Calculated properties

Crystal & Symmetry & System & Functional & Mean radial displacement of the defect's first coordination shell (positive outward) [Å] & Largest displacement magnitude among host-lattice atoms [Å] \\
\hline
MgCdZnTe3 & P3m1 & neutral missing Te atom (next to 4 Mg), supercell of 48 atoms & r2SCAN meta-GGA & -0.333 & 0.523 \\
AlBSb2 & R3m & neutral Al vacancy, 28-atom cell & r2SCAN meta-GGA & -0.315 & 0.409 \\
SrMg4Ti & P-6m2 & neutral Ti-on-Mg antisite defect (next to 6 Mg), supercell of 36 atoms & DFT-LDA & -0.053 & 0.094 \\
Ga8Se7S & P3m1 & neutral missing Se atom (site 7 of 7), supercell of 48 atoms & PBE+D3(BJ) & -0.363 & 0.365 \\
BiSb3S2Te4 & P1 & neutral Te-on-S antisite defect (3-fold site), supercell of 30 atoms & DFT-LDA & 0.084 & 0.103 \\
Hf3ZrC4 & Pmmm & neutral missing Hf atom (site 1 of 2), supercell of 32 atoms & r2SCAN meta-GGA & 0.114 & 0.120 \\
Si3Ge5 & P-43m & neutral Si-on-Ge antisite defect (next to 4 Ge), supercell of 32 atoms & DFT (PBE) & -0.044 & 0.044 \\
TaW3Se4Te4 & P3m1 & neutral missing Se atom (site 3 of 4), supercell of 36 atoms & r2SCAN+rVV10 & 0.507 & 1.774 \\
ZrSnGeSi3N8 & R3m & neutral missing N atom (next to 1 Ge, 2 Si and 1 Zr), supercell of 28 atoms & r2SCAN meta-GGA & 0.002 & 0.378 \\
GaVC2 & Cm & neutral missing C atom (site 8 of 10), supercell of 40 atoms & DFT (PBEsol) & -0.004 & 0.175 \\
rhombohedral LaAlO3 & R-3c & neutral La-on-Al antisite defect, supercell of 40 atoms & DFT (PBEsol) & 0.262 & 0.398 \\
WMoS4 & P-6m2 & neutral missing S atom (next to 3 W), supercell of 24 atoms & PBE+D3(BJ) & -0.043 & 0.051 \\
SiGeO4 & Cmmm & neutral Ge-on-Si antisite, 24-atom cell & DFT (PBE) & 0.070 & 0.086 \\
Mo2RuN3 & Cc & neutral missing N atom (next to 5 Mo and 1 Ru), supercell of 36 atoms & r2SCAN meta-GGA & -0.028 & 0.141 \\
SnGe7 & R3m & neutral missing Ge atom (site 1 of 7), supercell of 32 atoms & r2SCAN meta-GGA & -0.286 & 0.322 \\
Hf2Nb3WN6 & P3m1 & neutral W-on-Hf antisite defect (site 1 of 2), supercell of 48 atoms & DFT (PBE) & -0.043 & 0.046 \\